{"formula": "CuMg2GaSe4", "sg": "No. 121", "xc": "r2SCAN", "remark": "without LO-TO splitting", "highest optical phonon frequency at Γ [cm-1]": 304}
{"formula": "Al4C2SeS", "sg": "I-4", "xc": "r2SCAN", "remark": "signs depend on the cell's orientation", "second harmonic generation (SHG) coefficient d14 [pm/V]": -10.5, "second harmonic generation (SHG) coefficient d31 [pm/V]": 0.50}
{"formula": "Zn5In2S8", "sg": "No. 119", "xc": "r2SCAN", "remark": "signs depend on the cell's orientation", "r13 (electronic contribution) [pm/V]": -1.96, "r51 (electronic contribution) [pm/V]": -1.95}
{"formula": "wurtz-stannite AgCd2GaSe4", "xc": "r2SCAN", "na": 2.612, "index of refraction for b-polarized light": 2.611, "index of refraction for c-polarized light": 2.633}
{"formula": "RuSbAs", "sg": "No. 31", "case": "temperature: 600 K", "xc": "r2SCAN", "a-axis phonon thermal conductivity κph [W/m·K]": 13, "lattice contribution to the b-axis thermal conductivity [W/m·K]": 10, "κL along c [W/m·K]": 11}
{"formula": "Pb(OH)I", "sg": "Pnma", "case": "electrons", "xc": "r²SCAN+SOC", "S (600 K, doping 1e+18 cm⁻³) [μV/K]": -681, "S (600 K, doping 1e+19 cm⁻³) [μV/K]": -483, "S (600 K, doping 1e+20 cm⁻³) [μV/K]": -288, "S (600 K, doping 1e+21 cm⁻³) [μV/K]": -110}
{"formula": "Zr2Ni2AlBi", "sg": "No. 122", "case": "temperature: 600 K", "xc": "r2SCAN", "phonon frequency at which cumulative κ_lat reaches 50% of the total [cm-1]": 59, "phonon frequency at which cumulative κ_lat reaches 90% of the total [cm-1]": 124}
{"formula": "KNaSe", "sg": "No. 62", "xc": "r²SCAN+rVV10", "frequency of the highest phonon mode [cm-1]": 218, "highest long-wavelength LO phonon frequency ωLO [cm-1]": 218, "⟨ωph⟩ [cm-1]": 127, "Debye temperature θD from the average phonon frequency [K]": 243, "largest phonon DOS gap [cm-1]": 9, "ZPE [meV per atom]": 23.6}
{"formula": "Mg2Al3CrS8", "sg": "No. 166", "case": "temperature: 600 K", "xc": "r2SCAN", "frequency at 50% cumulative lattice thermal conductivity for 100 nm grains [cm-1]": 88, "frequency at 90% cumulative lattice thermal conductivity for 100 nm grains [cm-1]": 254}
{"formula": "pyrite-type zinc diselenide", "case": "conduction-band electrons", "xc": "HSE06+SOC", "S (900 K, doping 1e+18 cm⁻³) [μV/K]": -710, "S (900 K, doping 1e+19 cm⁻³) [μV/K]": -512, "S (900 K, doping 1e+20 cm⁻³) [μV/K]": -316, "S (900 K, doping 1e+21 cm⁻³) [μV/K]": -136}
{"formula": "CuInMo2O8", "sg": "No. 15", "xc": "r2SCAN", "distance between the nearest molybdenum and oxygen atoms [Å]": 1.79, "distance between the nearest copper and oxygen atoms [Å]": 2.05, "distance between the nearest indium and oxygen atoms [Å]": 2.10}
{"formula": "TaVO4", "sg": "I41md", "case": "at 600 K", "xc": "r²SCAN+U", "κL [W/m·K]": 5.3, "lattice thermal conductivity κ_pure of isotopically pure material [W/m·K]": 5.3, "lattice thermal conductivity κL for 100 nm grains [W/m·K]": 4.0, "thermal diffusivity due to phonons [mm²/s]": 1.6, "isochoric heat capacity Cv [MJ/(m³ K)]": 3.44, "anharmonic phonon line width in % of frequency (heat-capacity-weighted average)": 4.1}
{"formula": "KGdTe4", "sg": "No. 125", "xc": "r²SCAN+rVV10", "1D u_rms(K) at 0 K [Å]": 0.067, "1D u_rms(Gd) at 0 K [Å]": 0.037, "1D u_rms(Te) at 0 K [Å]": 0.042}
{"formula": "Zn2GaV3O8", "sg": "No. 148", "case": "temperature: 300 K", "xc": "r²SCAN+U", "median free path ℓ of the phonons that carry heat [nm]": 180, "thermal-conductivity-weighted median phonon group velocity [km s⁻¹]": 3.7, "median phonon scattering time for heat-carrying modes [ps]": 40}
{"formula": "CaAs2O6", "sg": "No. 193", "case": "temperature: 300 K", "xc": "r2SCAN", "frequency at 50% cumulative lattice thermal conductivity for 100 nm grains [cm-1]": 123, "frequency at 90% cumulative lattice thermal conductivity for 100 nm grains [cm-1]": 365}
{"formula": "CaMn(SeO4)2", "sg": "No. 119", "xc": "r²SCAN+U", "net magnetization [μB/atom]": 0.00}
{"formula": "thallium gallium diselenide", "sg": "No. 140", "xc": "r²SCAN+rVV10", "1D u_rms(Tl) at 298 K [Å]": 0.213, "1D u_rms(Ga) at 298 K [Å]": 0.121, "1D u_rms(Se) at 298 K [Å]": 0.118}
{"formula": "Ba4Se3S", "sg": "No. 166", "case": "holes in the valence band", "xc": "HSE06+SOC", "S (300 K, doping 1e+18 cm⁻³) [μV/K]": 524, "S (300 K, doping 1e+19 cm⁻³) [μV/K]": 329, "S (300 K, doping 1e+20 cm⁻³) [μV/K]": 155, "S (300 K, doping 1e+21 cm⁻³) [μV/K]": 74}
{"formula": "Ag2CrS2F", "sg": "No. 164", "xc": "r2SCAN", "ΔHf [eV/atom]": -0.86}
{"formula": "Mn3PtS8", "sg": "No. 166", "case": "temperature: 600 K", "xc": "r²SCAN+rVV10", "v_median of heat carriers along the axis of largest κ [km s⁻¹]": 2.4, "median lifetime of heat-carrying phonons along the direction of highest thermal conductivity [ps]": 17}
{"formula": "HgTe", "sg": "P3221", "xc": "r²SCAN+rVV10", "heat capacity per unit mass at constant volume and 298 K [J/g·K]": 0.149}
{"formula": "mackinawite (iron(II) sulfide)", "case": "temperature: 300 K", "xc": "r²SCAN+rVV10", "phonon frequency at which cumulative κ_lat reaches 50% of the total [cm-1]": 60, "phonon frequency at which cumulative κ_lat reaches 90% of the total [cm-1]": 131}
{"formula": "SmMg2H7", "sg": "No. 92", "xc": "r2SCAN", "remark": "signs depend on the cell's orientation", "lattice contribution to the linear electro-optic coefficient r41 [pm/V]": 0.69}
{"formula": "calcium gallate", "sg": "No. 40", "xc": "r2SCAN", "maximum electronic contribution to the Pockels coefficient [pm/V]": 0.54}
{"formula": "Cu2ZnSiTe2S2", "sg": "C2", "xc": "r2SCAN", "low-frequency dielectric constant": 11.1}
{"formula": "BaCaGe", "sg": "No. 62", "case": "conduction-band electrons", "xc": "r²SCAN+SOC", "remark": "The undoped crystal's own electrons and holes change the coefficient by 10 μV/K or more up to 10¹⁸ per cm³ at 600 K and up to 10¹⁹ at 900 K, and the second set's often at heavier doping and lower temperature too. Those values hang on the gap, and on giving electrons and holes the same relaxation time. r2SCAN usually makes a gap too narrow. HSE06 gives these bands a gap of 0.68 eV", "max. power factor/τ (Seebeck magnitude ≥ 100 μV/K, T = 600 K) [×10¹⁰ W/(m K² s)]": 8.5}
{"formula": "TiNbO4", "sg": "No. 109", "xc": "PBEsol+U", "electronic contribution to the dielectric constant": 6.16, "phonon contribution to the static permittivity": 109, "refractive index n": 2.48, "refractive index anisotropy (Δn)": 0.083, "sub-bandgap reflectance": 0.181, "electronic polarisability [Å³ per formula unit]": 10.4}
{"formula": "arsenic oxytrifluoride", "sg": "No. 1", "xc": "r²SCAN and r²SCAN+rVV10", "low-frequency dielectric constant": 4.5}
{"formula": "LiCaMgSiN3", "sg": "No. 12", "case": "temperature: 300 K", "xc": "r2SCAN", "a-axis phonon thermal conductivity κph [W/m·K]": 6.1, "lattice contribution to the b-axis thermal conductivity [W/m·K]": 4.6, "κL along c [W/m·K]": 6.0}
{"formula": "delafossite copper tantalum nitride", "sg": "No. 166", "case": "conduction-band electrons", "xc": "HSE06+SOC", "S (600 K, doping 1e+18 cm⁻³) [μV/K]": -674, "S (600 K, doping 1e+19 cm⁻³) [μV/K]": -476, "S (600 K, doping 1e+20 cm⁻³) [μV/K]": -280, "S (600 K, doping 1e+21 cm⁻³) [μV/K]": -103}
{"formula": "K3Pt2O4", "sg": "No. 63", "xc": "r2SCAN", "convex hull distance ΔE_hull [meV per atom]": 0.0, "E_coh [eV/atom]": 4.02, "volumetric mass density [g/cm3]": 5.86, "ΔHf (incl. SOC) [eV/atom]": -1.217}
{"formula": "gadolinium scandate", "sg": "No. 148", "case": "temperature: 300 K", "xc": "r2SCAN", "third-order force as a percentage of the second-order force for classical thermal displacements": 14, "percentage contribution of four-phonon processes to the scattering of heat-carrying phonons": 4, "percentage contribution of tunneling to thermal conductivity": 5}